First-principles data

When HfZrSb [Pnma] is calculated with DFT-r2SCAN, the Hf 5d PDOS at E_F (states/eV/Hf atom) is 1.17, the Zr 4d PDOS at E_F (states/eV/Zr atom) is 0.81, the Sb 5s PDOS at E_F (states/eV/Sb atom) is 0.011 and the Sb 5p PDOS at E_F (states/eV/Sb atom) is 0.094. When orthorhombic La3Zn2Si3 [Cmcm, orthorhombic] is calculated with DFT-r2SCAN, the La 5d PDOS at E_F (states/eV/La atom) is 1.15, the La 4f PDOS at E_F (states/eV/La atom) is 0.10, the Zn 3d PDOS at E_F (states/eV/Zn atom) is 0.019 and the Si 3p PDOS at E_F (states/eV/Si atom) is 0.30. When monoclinic La2CuSiN [P21/m, monoclinic] is calculated with DFT-r2SCAN, the La 5d PDOS at E_F (states/eV/La atom) is 0.58, the La 4f PDOS at E_F (states/eV/La atom) is 0.039, the Cu 3d PDOS at E_F (states/eV/Cu atom) is 0.10, the Si 3p PDOS at E_F (states/eV/Si atom) is 0.30 and the N 2p PDOS at E_F (states/eV/N atom) is 0.062. When tetragonal Sc2NiGa5 [I4/mmm, tetragonal] is calculated with DFT-r2SCAN, the Sc 3d PDOS at E_F (states/eV/Sc atom) is 0.54, the Ni 3d PDOS at E_F (states/eV/Ni atom) is 0.59, the Ga 4s PDOS at E_F (states/eV/Ga atom) is 0.044 and the Ga 4p PDOS at E_F (states/eV/Ga atom) is 0.16. When tetragonal PtCuGa4 [P4/mmm, tetragonal] is calculated with DFT-r2SCAN, the Pt 5d PDOS at E_F (states/eV/Pt atom) is 0.20, the Cu 3d PDOS at E_F (states/eV/Cu atom) is 0.095, the Ga 4s PDOS at E_F (states/eV/Ga atom) is 0.071 and the Ga 4p PDOS at E_F (states/eV/Ga atom) is 0.32. We ran DFT-r2SCAN on MgRu2Si [Cmcm] and found that its Ru 4d PDOS at E_F (states/eV/Ru atom) is 0.59 and its Si 3p PDOS at E_F (states/eV/Si atom) is 0.13. We ran DFT-r2SCAN on rhombohedral ScZr2Fe9 [R-3m, rhombohedral] and found that its Sc 3d PDOS at E_F (states/eV/Sc atom) is 0.39, its Zr 4d PDOS at E_F (states/eV/Zr atom) is 0.41 and its Fe 3d PDOS at E_F (states/eV/Fe atom) is 0.39. We ran DFT-r2SCAN on tetragonal MgPd12Bi3 [P4/mmm, tetragonal] and found that its Pd 4d PDOS at E_F (states/eV/Pd atom) is 0.19, its Bi 6s PDOS at E_F (states/eV/Bi atom) is 0.025 and its Bi 6p PDOS at E_F (states/eV/Bi atom) is 0.37.